Calculated properties

r2SCAN+D3(BJ) predicts that a sheet of 2H-LaBr2 in P63/mmc (1 layer) has an average DOS within approximately ±0.2 eV of the Fermi level of 1.465 states/eV per atom.

r²SCAN gives rock-salt NbC in Fm-3m an average DOS within approximately ±0.2 eV of the Fermi level of 0.345 states/eV per atom and a mean Fermi velocity ⟨v_F⟩ of 8.595 10⁵ m/s.

PBEsol predicts that the (100) surface of IrRh5 in C2/m (13.3 Å film) has an average DOS within approximately ±0.2 eV of the Fermi level of 1.418 states/eV per atom.

revPBE gives the (11-20) facet of PtCoOSe in No. 160 (9.4 Å thin film) an average DOS within approximately ±0.2 eV of the Fermi level of 0.580 states/eV per atom.

PBEsol gives a (111) film of TiH2 (about 10 Å thick, with Cl for the outermost H) an average DOS within approximately ±0.2 eV of the Fermi level of 0.504 states/eV per atom.

vdW-DF-cx gives the (100) facet of titanium monosilicide (TiSi) in No. 65 (3.7 Å thin film) (remark: doubtful) an average DOS within approximately ±0.2 eV of the Fermi level of 0.983 states/eV per atom.

PBE predicts that the (111) facet of elemental rhodium (Rh) in No. 225 (8.9 Å thin film) has an average DOS within approximately ±0.2 eV of the Fermi level of 1.635 states/eV per atom.

r2SCAN+D3(BJ) gives a two-dimensional structure of TaMo3Se8 in No. 8 (1L) an average DOS within approximately ±0.2 eV of the Fermi level of 0.372 states/eV per atom.

PBE gives TiIrSi2 in Pmc21 an average DOS within approximately ±0.2 eV of the Fermi level of 0.618 states/eV per atom.

PBEsol predicts that the (101) facet of tetragonal barium iron arsenide (11.4 Å thin film) (remark: doubtful) has an average DOS within approximately ±0.2 eV of the Fermi level of 1.242 states/eV per atom.

PBEsol gives the (11-20) facet of CoFe in No. 187 (6.2 Å thin film) (remark: doubtful) an average DOS within approximately ±0.2 eV of the Fermi level of 2.539 states/eV per atom.

PBE gives the (001) facet of B1 yttrium monosulphide (13.8 Å thin film) an average DOS within approximately ±0.2 eV of the Fermi level of 0.411 states/eV per atom.

WC gives the (001) facet of HfMoSi in No. 62 (8.1 Å thin film) an average DOS within approximately ±0.2 eV of the Fermi level of 0.611 states/eV per atom.

PBE predicts that the (110) facet of W2CoNi in No. 47 (4.3 Å thin film) has an average DOS within approximately ±0.2 eV of the Fermi level of 1.218 states/eV per atom.

PW91 gives the (001) facet of BeHg2Zn in No. 4 (12.6 Å thin film) an average DOS within approximately ±0.2 eV of the Fermi level of 0.326 states/eV per atom.

PBE predicts that the (010) facet of PtAuSn8 in No. 21 (5.9 Å thin film) (remark: doubtful) has an average DOS within approximately ±0.2 eV of the Fermi level of 0.199 states/eV per atom.

r²SCAN predicts that the (110) facet of L10 PdAu (6.0 Å thin film) (remark: doubtful) has an average DOS within approximately ±0.2 eV of the Fermi level of 0.978 states/eV per atom.

PBE predicts that the (010) facet of HfZr2CN2 in No. 44 (9.2 Å thin film) has an average DOS within approximately ±0.2 eV of the Fermi level of 0.231 states/eV per atom.

PBE predicts that the (11-20) facet of TiMoN2 in No. 187 (4.3 Å thin film) has an average DOS within approximately ±0.2 eV of the Fermi level of 0.724 states/eV per atom.

optB88-vdW predicts that the (100) facet of TiPtSi2 in No. 31 (8.1 Å thin film) has an average DOS within approximately ±0.2 eV of the Fermi level of 0.479 states/eV per atom.

PBEsol+U gives anti-CdI2-type Ti2O in P-3m1 an average DOS within approximately ±0.2 eV of the Fermi level of 0.369 states/eV per atom.

PBE predicts that the (001) facet of Ruddlesden-Popper Sr2FeO4 (6.2 Å thin film) (remark: doubtful) has an average DOS within approximately ±0.2 eV of the Fermi level of 0.202 states/eV per atom and a spin polarization P close to the Fermi level of -29.60 %.

PBE gives the (001) facet of rock-salt indium mononitride (20.9 Å thin film) an average DOS within approximately ±0.2 eV of the Fermi level of 0.038 states/eV per atom.

PBE predicts that the (001) facet of bcc elemental iron in No. 229 (8.5 Å thin film) has an average DOS within approximately ±0.2 eV of the Fermi level of 1.154 states/eV per atom, a spin polarization P close to the Fermi level of -39.87 % and a largest local spin magnetic moment μ_spin of 2.955 Bohr magnetons.

PBE predicts that a (110) thin film of AgSe (thickness of about 10 Å, with substitution of the outermost Se by Br) has an average DOS within approximately ±0.2 eV of the Fermi level of 0.767 states/eV per atom.

PBEsol predicts that the (100) facet of Mn2CoNiP2 in No. 31 (6.8 Å thin film) has an average DOS within approximately ±0.2 eV of the Fermi level of 0.734 states/eV per atom, a spin polarization P close to the Fermi level of -18.06 % and a largest local spin magnetic moment μ_spin of 3.170 Bohr magnetons.

PBE predicts that the (0001) facet of hcp cobalt metal (17.8 Å thin film) has an average DOS within approximately ±0.2 eV of the Fermi level of 0.887 states/eV per atom, a spin polarization P close to the Fermi level of -65.95 % and a largest local spin magnetic moment μ_spin of 1.833 Bohr magnetons.

PW91 gives the (11-20) facet of MoIr in No. 187 (9.6 Å thin film) an average DOS within approximately ±0.2 eV of the Fermi level of 0.974 states/eV per atom.

WC predicts that the (100) facet of HfCoNiSi2 in No. 119 (7.5 Å thin film) has an average DOS within approximately ±0.2 eV of the Fermi level of 0.769 states/eV per atom.

PBE predicts that the (110) facet of Pd2BC2 in No. 139 (8.2 Å thin film) has an average DOS within approximately ±0.2 eV of the Fermi level of 0.415 states/eV per atom.

PBE gives the (11-20) facet of Nb4C2PS in No. 187 (6.6 Å thin film) an average DOS within approximately ±0.2 eV of the Fermi level of 0.708 states/eV per atom.

r2SCAN+D3(BJ) gives the (101) surface of AgO in P42/mmc (5.6 Å film) an average DOS within approximately ±0.2 eV of the Fermi level of 0.344 states/eV per atom.